Task: estimate the PBE+D3 result for GaP [R-3m] (remark: doubtful: it includes the strain energy of another functional's geometry).
Answer: energy relative to zinc blende 121.5 meV atom⁻¹

Task: estimate the PET-OMAD-S (machine-learned potential) result for rock-salt InN [Fm-3m] (started as Cmcm).
Answer: energy relative to zinc blende 154.4 meV atom⁻¹